DFT results

| Compound | Symmetry | System | Theory | Average outward movement of the atoms coordinating the defect site [Å] | Maximum displacement of a host atom from its unrelaxed position [Å] |
|---|---|---|---|---|---|
| AlB2-type CrB2 | - | neutral vacant Cr site (VCr), 24-site supercell | GGA-PBEsol | -0.036 | 0.040 |
| TiTaSi2 | R-3m | neutral Ti-on-Ta antisite, 28-atom cell | GGA-PBE | -0.024 | 0.024 |
| Cd2SSe | No. 156 | neutral vacant Cd site (VCd) (next to 3 S and 1 Se), 36-site supercell | r2SCAN meta-GGA | -0.087 | 0.233 |
| Hg2ZnSTe2 | No. 44 | neutral vacant Zn site (VZn), 30-site supercell | GGA-PBEsol | -0.035 | 0.316 |
| cubic Laves phase HfFe2 | - | neutral vacant Fe site (VFe), 24-site supercell | GGA-PBE | -0.029 | 0.031 |
| HfZrTiN3 | No. 44 | neutral Ti antisite on the Zr site (TiZr), 30-site supercell | GGA-PBEsol | -0.051 | 0.060 |
| TaMoS4 | No. 187 | neutral Mo antisite on the Ta site (MoTa), 24-site supercell | PBE+D3(BJ) | -0.029 | 0.030 |
| WMoSe4 | No. 187 | neutral Mo antisite on the Se site (MoSe) (next to 3 W), 24-site supercell | rVV10 | -0.092 | 0.096 |
| SnGe3 | No. 186 | neutral vacant Ge site (VGe) (next to 3 Ge and 1 Sn), 32-site supercell | GGA-PBEsol | -0.509 | 1.891 |
| KH3F4 | R-3c | neutral F vacancy (next to 3 H), 32-atom cell | GGA-PBE | -0.266 | 0.266 |
| Hf3WC4 | R-3m | neutral C vacancy (next to 6 Hf), 32-atom cell | GGA-PBE | 0.065 | 0.083 |
| BaSrO2 | No. 12 | neutral vacant O site (VO), biaxially strained by -3.6% in the (11-20) plane ({110} in cubic notation), cell of 36 atoms | GGA-PBEsol | 0.095 | 0.127 |
| ReSTe | No. 119 | neutral vacant S site (VS), 24-site supercell | GGA-PBE | -0.026 | 0.058 |
| B-Ta2O5 | - | neutral vacant Ta site (VTa), 28-site supercell | r2SCAN meta-GGA | -0.252 | 1.734 |
| IrCo3Si4 | No. 146 | neutral vacant Si site (VSi) (next to 6 Co, 1 Ir and 6 Si), 32-site supercell | GGA-PBEsol | -0.012 | 0.110 |
| SrCeO3 | P3m1 | neutral Sr vacancy, under -1.5% of biaxial strain in the (0001) plane (on the ordered crystal's own axes), 45-atom cell | GGA-PBE | 0.101 | 0.226 |
| Ir2Zn11 | No. 217 | neutral vacant Ir site (VIr), 26-site supercell | GGA-PBEsol | -0.060 | 0.163 |
| NiAs-type PtBi | No. 194 | neutral vacant Pt site (VPt), 48-site supercell | GGA-PBEsol | -0.037 | 0.079 |
| WRuO4 | No. 113 | neutral vacant O site (VO) (next to 2 Ru and 1 W), 24-site supercell | GGA-PBEsol | -0.285 | 0.500 |
| Cu2AlGaSe4 | No. 82 | neutral Ga antisite on the Al site (GaAl), 40-site supercell | GGA-PBE | 0.032 | 0.033 |
| MgZn5Te6 | No. 1 | neutral vacant Zn site (VZn) (site 2 of 5), 24-site supercell | GGA-PBEsol | -0.184 | 0.229 |
| alpha-cristobalite SiO2 | No. 92 | neutral vacant Si site (VSi), 24-site supercell | GGA-PBEsol | -0.212 | 0.564 |
| ZnCr2O4 | No. 141 | neutral vacant O site (VO), 28-site supercell | r2SCAN meta-GGA | -0.104 | 0.318 |
| L10 PdHg | - | neutral vacant Hg site (VHg), 32-site supercell | r2SCAN meta-GGA | -0.042 | 0.164 |
| GaAl2P3 | No. 156 | neutral P antisite on the Ga site (PGa), 24-site supercell | GGA-PBEsol | 0.011 | 0.032 |
| TaNbO5 | P2/m | neutral O vacancy (site 6 of 6), 28-atom cell | GGA-PBEsol | 0.456 | 0.467 |
| Zn2SeTe | No. 160 | neutral vacant Se site (VSe), 28-site supercell | GGA-PBEsol | -0.010 | 0.839 |
| TiMo2TaS8 | No. 25 | neutral vacant Mo site (VMo) (site 2 of 2), 24-site supercell | r2SCAN+D3(BJ) | 0.077 | 0.136 |
| Mg2PtO4 | No. 74 | neutral vacant Mg site (VMg) (4-fold site), 28-site supercell | DFT-LDA | 0.091 | 0.135 |
| Ti2TaAl5 | No. 123 | neutral vacant Ta site (VTa), 32-site supercell | GGA-PBEsol | -0.035 | 0.053 |
| Hf2Si3C5 | No. 156 | neutral Si antisite on the C site (SiC) (site 4 of 5), 30-site supercell | r2SCAN meta-GGA | 0.276 | 0.293 |
| SrHfCu2Sb4 | P4mm | neutral Sr vacancy, 32-atom cell | GGA-PBE | -0.015 | 0.086 |